Calculated properties

orthorhombic Li$_2$NiO$_2$ by r2SCAN -> E$_{form}$ -1.68 eV atom⁻¹
BaReO4Cl [Pmn21] by r2SCAN+rVV10 -> E$_{form}$ -2.42 eV atom⁻¹
Sr3ZrAs2S2 [R-3m] by HSE06 -> E$_{form}$ -1.80 eV atom⁻¹
Rb$_2$MgZnF$_6$ [Fm$\bar{3}$m] by r2SCAN -> E$_{form}$ -3.18 eV atom⁻¹
CuMn$_4$O$_8$ [Cm] by r2SCAN -> E$_{form}$ -1.84 eV atom⁻¹
Pb$_2$HfO$_4$ [Aea2] by r2SCAN+rVV10 -> E$_{form}$ -2.29 eV atom⁻¹
Th$_2$ZnAl$_3$ [P6/mmm] by r2SCAN -> E$_{form}$ -0.47 eV atom⁻¹
Pb₂ScRuO₆ [#12] by r2SCAN -> E$_{form}$ -1.87 eV atom⁻¹
chalcopyrite ZnSiP$_2$ by LAK -> E$_{form}$ -0.44 eV atom⁻¹; vs observed: formation enthalpy = -123.9 kJ/mol
Pb$_4$SbF$_{11}$ [I4] by r2SCAN -> E$_{form}$ -2.53 eV atom⁻¹
TlSbTe$_2$ [R$\bar{3}$m] by r2SCAN+rVV10 -> E$_{form}$ -0.24 eV atom⁻¹
Ba2SiO4 [Imm2] by HSE06 -> E$_{form}$ -2.94 eV atom⁻¹; vs observed: Ba2SiO4 (Pnma): formation enthalpy = -2284.9 kJ/mol (298 K)
RuOsTe$_4$ [P2$_1$/c] by r2SCAN -> E$_{form}$ -0.26 eV atom⁻¹
CaSiH6 [C2/c] by PBE -> E$_{form}$ -0.17 eV atom⁻¹
Rb$_2$VI$_2$Br$_4$ [Fmmm] by r2SCAN+rVV10 -> E$_{form}$ -1.33 eV atom⁻¹
AlO(OH) [Pmn21] by HSE06 -> E$_{form}$ -2.36 eV atom⁻¹; vs observed: Al2O3(H2O) (amorphous): formation enthalpy = -2009 kJ/mol (298.15 K)
ZnSi$_4$P$_4$Br$_2$ [R$\bar{3}$m] by r2SCAN+rVV10 -> E$_{form}$ -0.37 eV atom⁻¹
Tl$_2$CuCoCl$_6$ [Cmc2$_1$] by r2SCAN+U+rVV10 -> E$_{form}$ -0.99 eV atom⁻¹
elpasolite Cs$_2$AgSbCl$_6$ by HSEsol -> E$_{form}$ -1.41 eV atom⁻¹
WSbO$_5$F [Cc] by r2SCAN -> E$_{form}$ -2.01 eV atom⁻¹
SrCo$_2$H$_7$ [Cmmm] by r2SCAN -> E$_{form}$ -0.08 eV atom⁻¹
AgZnF$_3$ fluoroperovskite by PBE -> E$_{form}$ -1.71 eV atom⁻¹
CoZr$_2$S$_4$ [Cm] by r2SCAN -> E$_{form}$ -1.49 eV atom⁻¹
α-Ta$_5$Si$_3$ [I4/mcm] by PBE -> E$_{form}$ -0.62 eV atom⁻¹; vs observed: formation enthalpy = -76 kcal/mol (298 K)
RaTiO$_3$ [R3m] by r2SCANh -> E$_{form}$ -3.31 eV atom⁻¹
HoMgCu$_2$Zn$_2$ [Imm2] by r2SCAN -> E$_{form}$ -0.28 eV atom⁻¹
CaCeRhAs₂ [#186] by r2SCAN -> E$_{form}$ -1.24 eV atom⁻¹
La$_3$Ni$_2$B$_2$N$_3$ [I4/mmm] by r2SCAN -> E$_{form}$ -1.15 eV atom⁻¹
CaB6O10 [P1] by r2SCAN -> E$_{form}$ -2.63 eV atom⁻¹
La$_3$Rh$_2$ [R$\bar{3}$] by r2SCAN -> E$_{form}$ -0.68 eV atom⁻¹
ZrBe$_2$Si$_2$ [P$\bar{3}$m1] by r2SCAN -> E$_{form}$ -0.25 eV atom⁻¹
CsAg3Se2 [C2/m] by r2SCAN+rVV10 -> E$_{form}$ -0.50 eV atom⁻¹